HSE06 run on amorphous HfO2/amorphous In2O3 heterostructure, added Al atom (bonded to 4 O at 1.75 to 1.82 Å; 3.3 Å into the amorphous In2O3 from the interface) at Al on In's site with added H (charge +3; 4.1 Å into the amorphous In2O3 from the interface) in a stack (remark: one small model of the interface; includes a wider rearrangement of the stack) finished: ground-state intrinsic atomic orbital (IAO) charge on the aluminum atom = 1.27 e